DFT results

compound, space group, system, method, remark, result
Mo Σ5 (001) twist GB (bcc) with Re, -, solute coverage of one atom per 0.99 nm², r2SCAN, only its sign was checked against measurements, Rice-Wang change in the work of separation per solute atom (negative if embrittling) (solute at its most stable site on either fracture surface) 0.26 eV; change in the work of separation per area (solute at its most stable site on either fracture surface) 0.04 J/m²
the gas-phase dissociation MoO2Me⁺ → MoO2 + CH3⁺, -, -, ωB97M-V//ωB97X-D3(BJ), not checked against measurements, dissociation energy at 0 K 4.09 eV
interstitial H near the interface of nitrided SiO2 on the polar faces of 4H-SiC, -, "4.9 Å into the 4H-SiC from interface 1, the Si face, (0001), of 4H-SiC against nitrided SiO2, bonded to 1 C + 1 Si at charge +1, bonded to 2 Si at charge -1", TASK, one site in one model; a metastable level in HSE06; its depth differs with its charge; the same calculation in HSE06 missed its lab check, transition level above valence band of 4H-SiC (0/-1) 0.70 eV
the gas-phase dissociative ionization e⁻ + Te(SMe)2 → Te(SMe)⁺ + SMe + 2 e⁻, -, -, r2SCAN-D4//ωB97X-D3(BJ), not checked against measurements; a ground state's spin is unsure, thermochemical threshold energy at 0 K 10.15 eV
dissociation of adsorbed SiCl2I2 into SiCl2I* and I* on Si-terminated t-MoSi2(112) (tetragonal), -, -, rev-vdW-DF2, not checked against measurements; an adsorbate has partly split, reaction energy (each species adsorbed separately) -1.30 eV
3-atom Pt cluster on TiN(111) terminated by a complete F layer at the positions of the next N layer, -, "putative ground state, reactive adsorption included", PBEsol, "the same calculation in r2SCAN+rVV10 missed its lab check; may include a change of the surface itself; it reacts with the surface, and a lower structure may well be missing; the program warned about an electronic state; an idealized termination", binding energy per atom against free atoms (positive if bound) 4.47 eV
amorphous 1:1:2 indium-gallium-zinc oxide, -, "O atom (bonded to 2 In and 1 Ga; 2.97 Å from the defect) at an O vacancy holding one H (charge -1; as H on metal; the missing O was bonded to 1 In, 1 Ga and 2 Zn; nearest metals Zn at 1.9 Å, Zn at 1.9 Å, In at 2.5 Å, Ga at 2.9 Å and In at 3.4 Å)", LAK on r2SCAN geometries, "such values missed their lab check; a learned potential made the glass; it may ionize in a larger cell; metals trap two of the electrons, and in HSE06 such forms are almost never as stable as charge +1; includes a lasting rearrangement of the glass", quadrupole coupling C_Q of ¹⁷O 4.70 MHz
gas-phase electron-impact dissociative ionization SnCl4 + e⁻ → Cl⁺ + SnCl3 + 2e⁻, -, -, PBE0-D3(BJ)//ωB97X-D3(BJ), not checked against measurements, thermochemical threshold energy at 0 K 16.45 eV
InGaZnO4 in a low-density amorphous state at 5.53 g/cm³, -, "Zn atom (bonded to 4 O at 1.97 to 2.10 Å), pristine, quenched model 8", HSE06 on r2SCAN geometries, such values missed their lab check; a learned potential made the glass, quadrupole coupling C_Q of ⁶⁷Zn 19.0 MHz
monoclinic HfO2, "P2_1/c, No. 14", "iron interstitial, charge 0, spin 1, about C1 symmetry, nucleus: Hf with 7 O at 2.09 to 2.25 Å and 1 Fe at 2.62 Å, 2.62 Å from the atom with the most spin", PBEsol on HSE06 geometries, -, net spin on the atom (in its Voronoi cell) -0.060 electrons
δ-ZnCl2(100) surface, -, "reaction Zn(OCH3)* + Cl* + CH3OH(g) → Zn(OCH3)2* + HCl(g) at a top Zn atom (originally bonded to 4 Cl), 1.82 nm^2 surface supercell", r2SCAN+rVV10, not checked against measurements, reaction energy of the ligand's uptake 0.60 eV
"GaN:Zn,Zr (25 and 25 cat%, respectively), layered hexagonal structure with the layers fixed flat", -, "relaxed lattice parameters and positions (zero stress), one Ga24Zn12Zr12N48 SQS, no configurational averaging", r2SCAN, not checked against measurements, energy relative to the wurtzite phase 199.5 meV per formula unit